(101) surface of α-cristobalite SiO2 with a single-silanol density of 4.9 nm⁻², etch step (*O)3SiF + SF4(g) → (*O)2SiF2 + *OSF3 (SF4 breaking the Si-O back bond), cell area 1.63 nm² by r2SCAN+rVV10 (remark: charges from the smooth valence density) -> total Bader charge of the atoms that came from the gas (at the transition state) -0.24 e, total Bader charge of the atoms that came from the gas (with the products adsorbed) -0.30 e
C (Fd-3m), Ti on C's site, charge -1, spin 1/2, about D2d symmetry, nucleus: Ti with 12 C at 1.85 to 2.58 Å, part of the defect and with the most spin by PBEsol on HSE06 geometries (remark: transition-metal guests' couplings missed their lab check; the orbital term is left out, and may be large) -> axial ⁴⁷Ti hyperfine coupling b (A∥ = a + 2b) 9.66 MHz
hydrogenated amorphous carbon (a-C:H, 36 at.% H, C96H54 cell), one HF molecule, lowest-energy interstitial site of one cell, centre 2.1 Å from the nearest pristine host atom, shortest contact with the host H···C 1.97 Å, static configuration by r2SCAN+rVV10 (remark: the glass is a bond-switching model) -> harmonic wavenumber of the guest with the glass held still (highest mode) 3320 cm-1, harmonic wavenumber of the guest with the glass held still (2nd highest mode) 700 cm-1, harmonic wavenumber of the guest with the glass held still (3rd highest mode) 610 cm-1, harmonic wavenumber of the guest with the glass held still (4th highest mode) 170 cm-1, harmonic wavenumber of the guest with the glass held still (5th highest mode) 160 cm-1, harmonic wavenumber of the guest with the glass held still (6th highest mode) 80 cm-1
clean C54 TiSi2(001) surface, surface Si atom (bonded to Ti and 2 Si, and to F and N of the adsorbate; 0.7 Å above the adsorbate-free surface's top heavy atom) beside reacted NF3 (split into N (on Si and Ti), F (on Si) and 2 × F (on Ti)), adsorbed at an areal density of 0.64/nm² by r2SCAN ΔSCF on r2SCAN+rVV10 geometries (remark: its lab check passed, but had no case like this; the thin slab distorts; the surface is metastable, as it has a lower form; other products may be lower) -> core-level Si 2p3/2 binding energy (from the Fermi level, calibrated to one measured line) 100.95 eV, core-level Si 2p3/2 binding-energy shift (relative to the substrate's own line) 1.98 eV, initial-state part of the Si 2p3/2 shift (relative to the substrate's own line) 1.43 eV, final-state (screening) part of the Si 2p3/2 shift (relative to the substrate's own line) 0.55 eV
α-aluminum(III) oxide, zinc substitutional on aluminum complexed with a carbon substitutional on aluminum, q = 0, point group C1 by HSE06 at r2SCAN's lattice -> mean distance from C to 3 O neighbours (for the defect's C) 1.288 Å
copper (Cu) (Fm-3m), (111)[11-2] shear loading, all other σij = 0 by r²SCAN -> strain normal to the plane (at 15.8% shear strain) 0.3 %, strain normal to the plane (at 17.5% shear strain) 0.2 %
a-In–Ga–Zn–O with cation ratio In:Ga:Zn = 2:2:1, O atom (bonded to 1 In, 1 Ga and 1 Zn; 3.97 Å from the defect) at interstitial H (charge -1; as H on metal; nearest metals In at 2.0 Å, Ga at 2.1 Å, In at 2.2 Å, Ga at 2.6 Å and Ga at 3.0 Å) by r²SCAN (remark: such values missed their lab check; a learned potential made the glass; usually not the lowest form at this charge) -> quadrupole coupling C_Q of ¹⁷O 4.72 MHz, field-gradient asymmetry η 0.29
isolated system of one neutral platinum atom and one neutral gold atom, lowest state identified, spin-unrestricted SCF by scalar-relativistic Hartree-Fock (remark: unlike r2SCAN's) -> net number of unpaired spins (1.2 Å apart) 5, net number of unpaired spins (1.3 Å apart) 5